Cu4TiS4 (space group I-42m)
functional: r²SCANh
calculated minimum direct band gap: 2.57 eV
density: 4.60 g/cm³
formation energy with respect to competing phases: -60 meV/atom

Nb3B2 (space group P4/mbm)
functional: r²SCAN+rVV10
magnetic moment per atom: 0.0 μ_B/atom